[r2SCAN] 4H-SiC [P63mc], B on C's site next to P on C's site, 4H polytype, charge 0, on the C site with 4 Si at 1.89 Å and the C site with 4 Si at 1.88 to 1.90 Å (remark: such values missed their lab check): initial-state C 1s core-level binding energy shift relative to the pristine crystal for an atom 3.5 Å from the defect center = -0.14 eV, initial-state ΔE_B(C 1s) w.r.t. perfect crystal (avg. of 4 atoms at r = 4.1 Å from defect center, lower-valued of 2 site types at this r) = -0.18 eV, initial-state chemical shift of the carbon 1s binding energy, referenced to the perfect lattice, for the atom with the higher value of 2 distinct kinds lying 4.1 Å from the centre of the defect = 0.18 eV, initial-state C 1s core-level binding energy shift relative to the pristine crystal for an atom 4.7 Å from the defect center = -0.23 eV